## TlCdInI6 in P312
GGA-PBEsol results
single-crystal elastic constant C33: 15.72 GPa
single-crystal elastic constant C44: 7.28 GPa
largest normal-mode wavenumber at the simulation cell's Brillouin-zone center: 139.5 1/cm
VRH Poisson's ratio: 0.341
polycrystalline longitudinal sound velocity: 2.090 km/s
aggregate shear-wave velocity VS: 1.026 km/s

## Ti3VC2N2 in P4mm
GGA-PBEsol results
single-crystal elastic constant C33: 608.5 GPa
single-crystal elastic constant C44: 183.0 GPa
VRH Poisson's ratio: 0.214
polycrystalline longitudinal sound velocity: 10.19 km/s
aggregate shear-wave velocity VS: 6.146 km/s
Debye characteristic temperature from elastic data: 961.8 K

## Ga4B3As7 in R3m
GGA-PBEsol results
single-crystal elastic constant C33: 212.1 GPa
single-crystal elastic constant C44: 53.16 GPa
VRH Poisson's ratio: 0.228
Vickers hardness (empirical model): 8.784 GPa
polycrystalline longitudinal sound velocity: 5.566 km/s
aggregate shear-wave velocity VS: 3.305 km/s

## Sr2CN2F2 in P-3m1
GGA-PBEsol results
single-crystal elastic constant C33: 124.1 GPa
single-crystal elastic constant C44: 7.94 GPa
VRH Poisson's ratio: 0.383
polycrystalline longitudinal sound velocity: 4.983 km/s
aggregate shear-wave velocity VS: 2.173 km/s
Debye characteristic temperature from elastic data: 286.5 K

## K4OCl2 in I4/mmm, tetragonal
GGA-PBEsol results
single-crystal elastic constant C33: 40.71 GPa
single-crystal elastic constant C44: 7.39 GPa
VRH Poisson's ratio: 0.274
polycrystalline longitudinal sound velocity: 4.023 km/s
aggregate shear-wave velocity VS: 2.246 km/s
Debye characteristic temperature from elastic data: 242.6 K

## CuBa2LiP2 in P-6m2, hexagonal
GGA-PBEsol results
single-crystal elastic constant C33: 89.21 GPa
single-crystal elastic constant C44: 35.77 GPa
VRH Poisson's ratio: 0.228
polycrystalline longitudinal sound velocity: 4.573 km/s
aggregate shear-wave velocity VS: 2.715 km/s
Debye characteristic temperature from elastic data: 312.9 K

## Al5Co4Ru in P4/mmm, tetragonal
GGA-PBEsol results
single-crystal elastic constant C33: 345.2 GPa
single-crystal elastic constant C44: 143.4 GPa
VRH Poisson's ratio: 0.238
polycrystalline longitudinal sound velocity: 7.377 km/s
aggregate shear-wave velocity VS: 4.328 km/s
Debye characteristic temperature from elastic data: 629.6 K

## ZrSn2S4Te2 in P3m1, trigonal
rVV10 results
single-crystal elastic constant C33: 34.61 GPa
single-crystal elastic constant C44: 5.78 GPa
VRH Poisson's ratio: 0.326

## Mg5S2Te3 in I-4m2
GGA-PBEsol results
single-crystal elastic constant C33: 41.39 GPa
single-crystal elastic constant C44: 17.84 GPa
VRH Poisson's ratio: 0.366
polycrystalline longitudinal sound velocity: 4.203 km/s
aggregate shear-wave velocity VS: 1.929 km/s
Debye characteristic temperature from elastic data: 212.1 K

## Zn3Mg4O7 in I4/mmm, tetragonal
GGA-PBEsol results
single-crystal elastic constant C33: 276.4 GPa
single-crystal elastic constant C44: 112.1 GPa
VRH Poisson's ratio: 0.261
polycrystalline longitudinal sound velocity: 7.747 km/s
aggregate shear-wave velocity VS: 4.409 km/s
Debye characteristic temperature from elastic data: 688.3 K

## ordered Hf0.5Zr0.5RuAs in P-4m2, tetragonal
HSE results
single-crystal elastic constant C33: 239.0 GPa
single-crystal elastic constant C44: 56.41 GPa
VRH Poisson's ratio: 0.359
polycrystalline longitudinal sound velocity: 5.039 km/s
aggregate shear-wave velocity VS: 2.365 km/s
Debye characteristic temperature from elastic data: 300.1 K

## Sn4GaZnRh6 in P6/mmm, hexagonal
GGA-PBEsol results
single-crystal elastic constant C33: 287.2 GPa
single-crystal elastic constant C44: 65.68 GPa
VRH Poisson's ratio: 0.313
polycrystalline longitudinal sound velocity: 5.061 km/s
aggregate shear-wave velocity VS: 2.641 km/s
Debye characteristic temperature from elastic data: 332.8 K

## MgZr3Ti2 in P4/mmm
HSE results
single-crystal elastic constant C33: 141.7 GPa
single-crystal elastic constant C44: 55.39 GPa
VRH Poisson's ratio: 0.256
polycrystalline longitudinal sound velocity: 5.397 km/s
aggregate shear-wave velocity VS: 3.090 km/s
Debye characteristic temperature from elastic data: 368.9 K

## AlGaBaS4 in P4/nbm, tetragonal
GGA-PBEsol results
single-crystal elastic constant C33: 98.66 GPa
single-crystal elastic constant C44: 16.69 GPa
VRH Poisson's ratio: 0.270
polycrystalline longitudinal sound velocity: 4.178 km/s
aggregate shear-wave velocity VS: 2.347 km/s
Debye characteristic temperature from elastic data: 266.2 K

## RuNiSn4 in R-3m
GGA-PBEsol results
single-crystal elastic constant C33: 156.4 GPa
single-crystal elastic constant C44: 41.03 GPa
VRH Poisson's ratio: 0.353
polycrystalline longitudinal sound velocity: 4.210 km/s
aggregate shear-wave velocity VS: 2.007 km/s
Debye characteristic temperature from elastic data: 246.2 K

## BiMgCsBr6 in P312, trigonal
GGA-PBEsol results
single-crystal elastic constant C33: 12.80 GPa
single-crystal elastic constant C44: 5.29 GPa
VRH Poisson's ratio: 0.336
polycrystalline longitudinal sound velocity: 2.196 km/s
aggregate shear-wave velocity VS: 1.091 km/s
Debye characteristic temperature from elastic data: 107.1 K

## VTaCSi in P-3m1, trigonal
GGA-PBEsol results
single-crystal elastic constant C33: 330.0 GPa
single-crystal elastic constant C44: 196.8 GPa
VRH Poisson's ratio: 0.286
polycrystalline longitudinal sound velocity: 6.383 km/s
aggregate shear-wave velocity VS: 3.494 km/s
Debye characteristic temperature from elastic data: 502.4 K

## MoNbTa2C3 in R3m, rhombohedral
GGA-PBEsol results
single-crystal elastic constant C33: 519.4 GPa
single-crystal elastic constant C44: 141.6 GPa
VRH Poisson's ratio: 0.278
polycrystalline longitudinal sound velocity: 6.546 km/s
aggregate shear-wave velocity VS: 3.632 km/s
Debye characteristic temperature from elastic data: 528.2 K

## Ta3NaCs2O9 in P-3m1, trigonal
GGA-PBEsol results
single-crystal elastic constant C33: 327.4 GPa
single-crystal elastic constant C44: 133.3 GPa
VRH Poisson's ratio: 0.244
polycrystalline longitudinal sound velocity: 6.624 km/s
aggregate shear-wave velocity VS: 3.856 km/s
Debye characteristic temperature from elastic data: 538.3 K

## Zn2RuGe in P6_3/mmc, hexagonal
GGA-PBEsol results
single-crystal elastic constant C33: 193.8 GPa
single-crystal elastic constant C44: 49.68 GPa
VRH Poisson's ratio: 0.342
polycrystalline longitudinal sound velocity: 4.957 km/s
aggregate shear-wave velocity VS: 2.432 km/s
Debye characteristic temperature from elastic data: 328.8 K

## ordered Sr0.5Ca0.5AuSn in P-3m1, trigonal
GGA-PBEsol results
single-crystal elastic constant C33: 71.75 GPa
single-crystal elastic constant C44: 26.99 GPa
intraband plasma frequency ωp (isotropic average): 3.722 eV
in-plane Drude plasma frequency: 3.858 eV
c-axis Drude plasma frequency: 3.432 eV
ρ × λ (directional average): 24.67 10⁻¹⁶ Ω m²

## TiFe4Si3 in P4/mmm, tetragonal
HSE results
single-crystal elastic constant C33: 554.2 GPa
single-crystal elastic constant C44: 169.1 GPa
VRH Poisson's ratio: 0.228
polycrystalline longitudinal sound velocity: 8.648 km/s
aggregate shear-wave velocity VS: 5.135 km/s
Debye characteristic temperature from elastic data: 772.7 K

## CaAg2Se4 in I41/a
GGA-PBEsol results
single-crystal elastic constant C33: 94.55 GPa
single-crystal elastic constant C44: 9.53 GPa
VRH Poisson's ratio: 0.403
polycrystalline longitudinal sound velocity: 3.102 km/s
aggregate shear-wave velocity VS: 1.248 km/s
Debye characteristic temperature from elastic data: 146.1 K

## Rh2SrB2N in I4/mmm, tetragonal
optB88-vdW results
single-crystal elastic constant C33: 310.2 GPa
single-crystal elastic constant C44: 73.45 GPa
VRH Poisson's ratio: 0.324
polycrystalline longitudinal sound velocity: 6.148 km/s
aggregate shear-wave velocity VS: 3.140 km/s
Debye characteristic temperature from elastic data: 447.3 K

## LiAgSrSi2 in I-4m2, tetragonal
GGA-PBEsol results
single-crystal elastic constant C33: 111.8 GPa
single-crystal elastic constant C44: 50.97 GPa
intraband plasma frequency ωp (isotropic average): 4.722 eV
in-plane Drude plasma frequency: 4.425 eV
c-axis Drude plasma frequency: 5.266 eV
ρ × λ (directional average): 15.69 10⁻¹⁶ Ω m²

## Nb2TaSi2C5 in P3m1, trigonal
GGA-PBEsol results
single-crystal elastic constant C33: 413.8 GPa
single-crystal elastic constant C44: 46.94 GPa
VRH Poisson's ratio: 0.325
polycrystalline longitudinal sound velocity: 7.071 km/s
aggregate shear-wave velocity VS: 3.598 km/s
Debye characteristic temperature from elastic data: 517.5 K

## Pd4Te in P-42_1c, tetragonal
GGA-PBEsol results
single-crystal elastic constant C33: 166.2 GPa
single-crystal elastic constant C44: 37.73 GPa
largest normal-mode wavenumber at the simulation cell's Brillouin-zone center: 228.4 1/cm
VRH Poisson's ratio: 0.407
polycrystalline longitudinal sound velocity: 4.236 km/s
aggregate shear-wave velocity VS: 1.674 km/s

## eta-Ti3N2
HISS results
single-crystal elastic constant C33: 525.5 GPa
single-crystal elastic constant C44: 155.1 GPa
VRH Poisson's ratio: 0.213
polycrystalline longitudinal sound velocity: 9.722 km/s
aggregate shear-wave velocity VS: 5.872 km/s
Debye characteristic temperature from elastic data: 873.5 K

## TlCaO6Cl in P312, trigonal
DFT-LDA results
single-crystal elastic constant C33: 118.3 GPa
single-crystal elastic constant C44: 32.20 GPa
VRH Poisson's ratio: 0.336
polycrystalline longitudinal sound velocity: 5.199 km/s
aggregate shear-wave velocity VS: 2.586 km/s
Debye characteristic temperature from elastic data: 373.9 K

## TaSc4Mg3 in P4/mmm, tetragonal
GGA-PBEsol results
single-crystal elastic constant C33: 75.33 GPa
single-crystal elastic constant C44: 54.12 GPa
VRH Poisson's ratio: 0.274
polycrystalline longitudinal sound velocity: 4.952 km/s
aggregate shear-wave velocity VS: 2.762 km/s
Debye characteristic temperature from elastic data: 327.1 K

## AlGa4AgS8 in P-42m, tetragonal
GGA-PBEsol results
single-crystal elastic constant C33: 52.56 GPa
single-crystal elastic constant C44: 23.46 GPa
VRH Poisson's ratio: 0.273
polycrystalline longitudinal sound velocity: 4.411 km/s
aggregate shear-wave velocity VS: 2.466 km/s
Debye characteristic temperature from elastic data: 295.7 K

## ordered In0.6Al0.4N in I-4m2, tetragonal
r²SCAN results
single-crystal elastic constant C33: 214.5 GPa
single-crystal elastic constant C44: 102.1 GPa
VRH Poisson's ratio: 0.302
Vickers hardness (empirical model): 11.41 GPa
polycrystalline longitudinal sound velocity: 6.754 km/s
aggregate shear-wave velocity VS: 3.600 km/s